DFT results

When monoclinic (P21/c) Hf0.5Zr0.5O2 with Mn on 6.25% of the cation sites and compensating vacancies on 3.12% of the O sites (stress-free, one quasi-random Hf15Zr15Mn2O62 cell) is calculated with DFT (LDA) (remark: not checked against measurements), the tr(ε∞)/3 is 5.18.
We ran r2SCAN+rVV10 on tetragonal (P42/nmc) HfO2 with Sr on 3.12% of the cation sites and compensating vacancies on 1.56% of the O sites (clamped to the polar phase's (001) plane at -2% biaxial strain, in its own lowest orientation, one quasi-random Hf31SrO63 cell) (remark: not checked against measurements; the tetragonal cell is distorted, and is tetragonal only on average) and found that its tr(ε∞)/3 is 4.70.
We ran DFT (LDA) on Tb-doped tetragonal (P42/nmc) Hf0.5Zr0.5O2 with Tb on 12.5% of cation sites and compensating vacancies on 3.12% of O sites (unstressed, disorder represented by a single Hf14Zr14Tb4O62 quasirandom cell) (remark: not checked against measurements; the tetragonal cell is distorted, and is tetragonal only on average; nearer to cubic than to tetragonal) and found that its tr(ε∞)/3 is 5.25.
We ran hybrid DFT (HSE06) on tetragonal (P42/nmc) HfO2 with Yb on 18.8% of the cation sites and compensating vacancies on 4.69% of the O sites (stress-free, one quasi-random Hf26Yb6O61 cell) (remark: not checked against measurements; the tetragonal cell is distorted, and is tetragonal only on average; nearer to cubic than to tetragonal) and found that its tr(ε∞)/3 is 4.30.
When P21/c Hf0.5Zr0.5O2 with N substituting on 9.38% of anion sites, charge-balanced by O vacancies at 4.69% site concentration (unstressed, disorder represented by a single Hf16Zr16O55N6 quasirandom cell) is calculated with DFT (r2SCAN) (remark: not checked against measurements), the tr(ε∞)/3 is 4.93.
We ran r2SCAN+rVV10 on HfO2, tetragonal, S.G. P42/nmc, 9.38% of cation sites occupied by Ti (unstressed, disorder represented by a single Hf29Ti3O64 quasirandom cell) (remark: not checked against measurements; the tetragonal cell is distorted, and is tetragonal only on average; the cell is held, and may deform if free) and found that its tr(ε∞)/3 is 4.85.
We ran DFT (PBEsol) on Si-doped monoclinic HfO2 (P21/c, 12.5% of cation sites) with the dopants successively filling adjacent cation planes perpendicular to the a axis of the polar phase (supercell of Hf28Si4O64, σij = 0 for all components) (remark: not checked against measurements) and found that its tr(ε∞)/3 is 4.81.
When aluminum and gadolinium co-doped monoclinic Hf0.5Zr0.5O2 (P21/c) on 6.25% and 6.25% of cation sites respectively, with 3.12% of O sites vacant for charge compensation (unstressed, disorder represented by a single Hf14Zr14Al2Gd2O62 quasirandom cell) is calculated with DFT (PBEsol) (remark: not checked against measurements; a more distorted form of the stress-free monoclinic phase is lower), the tr(ε∞)/3 is 4.94.
We ran r2SCAN+rVV10 on ZrO2, tetragonal, S.G. P42/nmc, 12.5% of cation sites occupied by Ge (unstressed, disorder represented by a single Zr28Ge4O64 quasirandom cell) (remark: not checked against measurements; the tetragonal cell is distorted, and is tetragonal only on average) and found that its tr(ε∞)/3 is 4.97.
We ran DFT (PBEsol) on Hf0.5Zr0.5O2, tetragonal, S.G. P42/nmc, 12.5% of cation sites occupied by Ce (in-plane cell vectors of the polar phase's (111) plane scaled by 0% biaxial strain, own orientation of lowest energy, one special quasi-random Hf14Zr14Ce4O64 cell) (remark: not checked against measurements; the tetragonal cell is distorted, and is tetragonal only on average) and found that its tr(ε∞)/3 is 5.71.
When monoclinic (P21/c) ZrO2 with In on 3.12% of the cation sites and Ta on 3.12% of the cation sites (stress-free, one quasi-random Zr30InTaO64 cell) is calculated with DFT (PBEsol) (remark: not checked against measurements), the tr(ε∞)/3 is 5.32.
We ran DFT (r2SCAN) on polar orthorhombic (Pca21) HfO2 with Ni on 3.12% of the cation sites and compensating vacancies on 1.56% of the O sites (stress-free, one quasi-random Hf31NiO63 cell) (remark: not checked against measurements) and found that its tr(ε∞)/3 is 4.68.
When HfO2 with the monoclinic P21/c structure, Mg acceptors on 6.25% of the cation sublattice, O-site vacancies (3.12%) providing charge compensation (unstressed, disorder represented by a single Hf30Mg2O62 quasirandom cell) is calculated with hybrid DFT (HSE06) (remark: not checked against measurements), the tr(ε∞)/3 is 4.15.
When polar orthorhombic HfO2 (space group 29) with cation-site Ni at 6.25% and compensating O vacancies on 3.12% of the O sublattice (unstressed, disorder represented by a single Hf30Ni2O62 quasirandom cell) is calculated with hybrid DFT (HSE06) (remark: not checked against measurements), the tr(ε∞)/3 is 4.36.
When V,N-codoped t-Hf0.5Zr0.5O2 (P42/nmc) with 12.5% V on the cation sublattice and 6.25% N on the anion sublattice (unstressed, disorder represented by a single Hf14Zr14V4O60N4 quasirandom cell) is calculated with DFT (r2SCAN) (remark: not checked against measurements; the tetragonal cell is distorted, and is tetragonal only on average), the tr(ε∞)/3 is 5.26.
When ZrO2 with the monoclinic P21/c structure, Sm acceptors on 12.5% of the cation sublattice, O-site vacancies (3.12%) providing charge compensation (unstressed, disorder represented by a single Zr28Sm4O62 quasirandom cell) is calculated with DFT (LDA) (remark: not checked against measurements), the tr(ε∞)/3 is 5.15.